Calculated properties

Calculations on ordered Ta₂Mo₀.₅W₀.₅O₆ [C2/m, no. 12] with PET-OMat-S (machine-learned potential) (remark: doubtful: the cell and its end members may not have kept one structure) yield an energy of mixing from Ta2MoO6 and Ta2WO6 in the P-31m structure of -0.124 meV/atom.